Mg17GaAl11 (Cm) / MS2 / magnetization M 0.00 Bohr magnetons per atom